First-principles data

In the lab, NiSb (P63/mmc) shows a formation enthalpy of -65.3 kJ/mol. We ran PW91 on breithauptite (NiSb) (space group P6<sub>3</sub>/mmc) and found that its formation energy is -0.3 eV per atom.
When Zn2SeTe (space group P3m1) is calculated with PBEsol, the elastic Debye temperature is 241.2 K.
We ran r2SCAN on BaSr2Ti3O9 (space group P-3m1) (+1% biaxial strain in the (0001) plane, other dimensions held) and found that its mean distance to the nearest neighbour is 2.142 Å, its shortest distance from O to its first shell of neighbours is 1.981 Å and its longest distance from O to its first shell of neighbours is 1.989 Å.
When CoPtNi2 (space group P4mm) is calculated with MACE-MPA-0 (machine-learned potential) (remark: without LO-TO splitting), the highest zone-center phonon frequency is 234 cm⁻¹.
When hexagonal Pd<sub>6</sub>GeSi<sub>2</sub> (space group P-62m) is calculated with LAK (remark: doubtful: it includes the strain energy of another functional's geometry), the formation energy is -0.5 eV per atom.
We ran PET-OMAD-S+D3(BJ) (machine-learned potential) on Cs2LiLuCl6 (space group Fm-3m) and found that its lowest optical phonon at the zone centre (negative if imaginary) is -32.41 cm⁻¹.
When trigonal gallium aluminum nitride (Ga<sub>2</sub>AlN<sub>3</sub>) (space group P3m1) (under 4 GPa) is calculated with PBEsol, the volume is 11 Å³ per atom.
When rhombohedral MgGeP<sub>2</sub> (space group R-3m) is calculated with PET-OMat-S (machine-learned potential), the volume is 18 Å³ per atom.
We ran PBE+D3(BJ) on monoclinic In<sub>3</sub>Sb<sub>3</sub>SeTe<sub>8</sub> (space group Cm) ((001) in-plane biaxial strain of +0.8%) and found that its lattice constant a is 21.99 Å, its lattice constant b is 4.295 Å, its lattice constant c is 10.95 Å, its density is 6.577 g/cm³, its mean distance to the nearest neighbour is 2.937 Å and its shortest distance from Se to its first shell of neighbours is 2.725 Å.
When monoclinic Hg<sub>4</sub>Pb<sub>4</sub>S<sub>7</sub>Se (space group Cm) is calculated with LDA, the computed smallest direct gap is 1.000 eV.
When PbGe3 (space group R3m) (on the lattice of SnGe3) is calculated with PBE, the mean distance to the nearest neighbour is 2.528 Å and the mean distance from the Pb site to its 4 nearest neighbours is 2.673 Å.
When trigonal Sn<sub>3</sub>BrI<sub>5</sub> (space group P3m1) is calculated with rVV10, the elastic constant C13 is 12.49 GPa, the elastic constant C33 is 24.20 GPa, the elastic constant C44 is 7.07 GPa and the Poisson's ratio (Hill average) is 0.316.